Computed values

formula & symmetry & theory & result \\
\hline
triclinic copper iridium fluoride CuIrF6 & P-1 & r²SCAN+U & m(Cu) 0.79 μ_B; m(Ir) 0.53 μ_B \\
C6H14CuO8 & P21/c & r²SCAN+rVV10 & m(Cu) 0.73 μ_B \\
tetragonal intermetallic VNiRhGa & I-4m2 & DFT (r2SCAN) & m(V) 0.68 μ_B; m(Ni) 0.30 μ_B \\
monoclinic Ca2Mn2Si4O11(OH)4·2H2O & C2 & r²SCAN+U & m(Mn) 3.37 μ_B \\
tetragonal vanadium nickel germanide VNi14Ge & P4/mmm & DFT (r2SCAN) & m(V) -0.71 μ_B \\
VMn4Co10Ge5 & R-3m & DFT (r2SCAN) & m(V) 0.11 μ_B \\
triclinic chromium vanadium telluride Cr3VTe8 & P-1 & r²SCAN+rVV10 & m(V) 1.48 μ_B \\
monoclinic yttrium neptunium bromide YNpBr6 & C2 & r²SCAN+rVV10 & m(Np) 3.75 μ_B \\
rhombohedral intermetallic Ca2ScNi9 & R-3m & DFT (r2SCAN) & m(Ca) -0.05 μ_B; m(Sc) -0.11 μ_B \\
tetragonal intermetallic HfMnAu4 & P4/mmm & DFT (r2SCAN) & m(Hf) -0.05 μ_B; m(Mn) 4.26 μ_B \\
AgMnO3 & Im-3 & r²SCAN+U & m(Mn) 3.15 μ_B; m(O) -0.04 μ_B \\
cubic intermetallic CoIr7 & Fm-3m & DFT (r2SCAN) & m(Co) 2.28 μ_B \\
Fe2PdPt & Cmmm & DFT (r2SCAN) & m(Fe) 3.28 μ_B; m(Pd) 0.38 μ_B; m(Pt) 0.42 μ_B \\
rhombohedral cesium cerium actinium sulfide Cs4CeAc3S8 & R-3m & r²SCAN+rVV10 & m(Ce) 1.00 μ_B \\
orthorhombic barium gallium germanide Ba4GaGe3 & Pmm2 & DFT (r2SCAN) & m(Ga) 0.08 μ_B \\
rhombohedral thallium actinium uranium sulfide Tl3Ac3US8 & R-3m & r²SCAN+rVV10 & m(U) 1.90 μ_B \\
trigonal cerium neptunium oxide Ce2NpO6 & P-3m1 & DFT (r2SCAN) & m(Ce) 0.07 μ_B; m(Np) 2.60 μ_B \\
trigonal potassium bismuth vanadium bromide KBiVBr6 & P-31c & r²SCAN+U+rVV10 & m(V) 2.59 μ_B \\
monoclinic intermetallic Ba2SrCa6 & C2/m & DFT (r2SCAN) & m(Sr) 0.09 μ_B \\
orthorhombic intermetallic FePt2 & Immm & DFT (r2SCAN) & m(Fe) 3.38 μ_B; m(Pt) 0.33 μ_B \\
monoclinic CaEu(CN2)Br2 & Cm & DFT (r2SCAN) & m(Eu) 6.78 μ_B \\
tetragonal intermetallic Zr2FeCo & P4/mmm & DFT (r2SCAN) & m(Zr) -0.39 μ_B; m(Fe) 1.56 μ_B; m(Co) 1.41 μ_B \\
orthorhombic MnIn2SbO8 & Cmmm & r²SCAN+U & m(Mn) 2.58 μ_B \\
monoclinic CuNi2(PO4)2 & P2_1/c & r²SCAN+U & m(Cu) -0.70 μ_B; m(Ni) 1.71 μ_B \\
trigonal Pu2H2TeSe & P-3m1 & DFT (r2SCAN) & m(Pu) 4.35 μ_B; m(Te) -0.10 μ_B; m(Se) -0.08 μ_B \\
TlCu2SnF8 & P-1 & DFT (r2SCAN) & m(Cu) 0.42 μ_B \\
Ca2PdScO6 & P21/c & DFT (r2SCAN) & m(Pd) 0.28 μ_B \\
monoclinic potassium lithium uranium sulfide K3LiU2S6 & C2/m & r²SCAN+rVV10 & m(U) 1.93 μ_B \\
monoclinic manganese gallium aluminum selenide MnGa2AlSe6 & C2/c & DFT (r2SCAN) & m(Mn) 4.00 μ_B \\
orthorhombic titanium chromium boride TiCrB4 & Immm & DFT (r2SCAN) & m(Ti) -0.09 μ_B; m(Cr) 1.97 μ_B \\
tetragonal K5ZnO2Te & P4/mmm & r²SCAN+rVV10 & m(O) 0.04 μ_B \\
rhombohedral intermetallic MnCo2Zn2 & R-3m & DFT (r2SCAN) & m(Mn) 3.39 μ_B; m(Co) 1.54 μ_B; m(Zn) -0.05 μ_B \\